r2SCAN meta-GGA run on CoFeTa2 [Amm2] finished: net magnetization = 0.023 T, electron spin polarisation at εF = 2 %
r2SCAN meta-GGA run on Zr6InC [R-3] finished: net magnetization = 0.073 T, electron spin polarisation at εF = 12 %
r2SCAN+U run on YCu3Ni4O12 [Im-3] finished: net magnetization = 0.25 T, electron spin polarisation at εF = 100 %
r2SCAN+U run on Rh3NiSr4O12 [Im-3m] finished: net magnetization = 0.39 T, electron spin polarisation at εF = -64 %
r2SCAN+U+rVV10 run on RbCr2Cl6 [P-31m] finished: net magnetization = 0.33 T
r2SCAN meta-GGA run on ordered ScIn0.25Ga0.75 [Pmm2] finished: net magnetization = 0.040 T, electron spin polarisation at εF = 13 %
r2SCAN+rVV10 run on UCe2Se5 [Pnma] finished: net magnetization = 0.23 T
r2SCAN+U run on CrIn2F4 [I4/mmm] finished: net magnetization = 0.37 T, electron spin polarisation at εF = 37 %
r2SCAN+U run on NiPb2LiO6 [P1] finished: net magnetization = 0.10 T
r2SCAN+rVV10 run on CsAuNpS3 [Cmcm] finished: net magnetization = 0.22 T
r2SCAN meta-GGA run on TiTaNb2 [F-43m] finished: net magnetization = 0.21 T, electron spin polarisation at εF = -1 %
r2SCAN meta-GGA run on RhCa4Sb [C2/c] finished: net magnetization = 0.014 T, electron spin polarisation at εF = -2 %